First-principles data

Crystal	System	Method	Remark	Result
non-crystalline HfAl2O5	reaction Hf-O + H2O → Hf-OH + H-O of one molecule with one Hf-O bond, one representative bond of length 2 Å between the attacked Hf (bound to 7 O) and the departing O (bound to 1 Al and 2 Hf, at 103° and 121° to the bond)	rev-vdW-DF2 on r2SCAN+rVV10 geometries	barely checked against measurements; a learned potential made the glass; other bonds change too; probably about 0.2 eV too low, to judge by coupled cluster on molecules; the search is unsure in glasses with a metal; the attacked bond doesn't fully break	barrier height ΔE‡ relative to the infinitely separated molecule and glass 1.38 eV; activation energy relative to the molecule's lowest-energy state next to the bond 1.16 eV
gas-phase dissociative electron attachment e⁻ + SiH3Ph → SiH3⁻ + Ph	-	ωB97M-V//ωB97X-D3(BJ)	not checked against measurements	thermodynamic threshold (T = 0 K) 2.75 eV
monoclinic (P21/c) Hf0.5Zr0.5O2	clamped to the polar phase's (101) plane at -3% biaxial strain, in its own lowest orientation, one quasi-random Hf16Zr16O64 cell	HSE06 on r2SCAN+rVV10 geometries	not checked against measurements; the monoclinic phase is strongly distorted	calculated bandgap 5.90 eV
dissociation of adsorbed SiBr2CH3 into adsorbed CH3 and SiBr2 on the Si-terminated (112) surface of tetragonal WSi2	-	harmonic transition-state theory on optB88-vdW//rev-vdW-DF2	the same calculation in rev-vdW-DF2 missed its lab check on barriers; only an estimate, as no saddle converged	log10 of the rate constant of the forward reaction in s⁻¹ at 200 °C 0.6; log10 of the rate constant of the forward reaction in s⁻¹ at 300 °C 2.7; log10 of the rate constant of the forward reaction in s⁻¹ at 400 °C 4.1; 300 °C reverse rate constant per site at unit coverages, log10(k/s⁻¹) 0.9